First-principles data

At the DFT-LDA level, YCo3Ni2 in #191 (collinear up-up-down state) shows a density of states N(E) averaged over approximately EF ± 0.2 eV of 1.717 states/eV per atom, a highest spin magnetic moment among all atomic sites of 0.015 μ_B and a ΔE with respect to the parallel-spin start of 80.81 meV per Co atom. At the LAK level, Si2CSn in #40 shows a density of states N(E) averaged over approximately EF ± 0.2 eV of 0.291 states/eV per atom.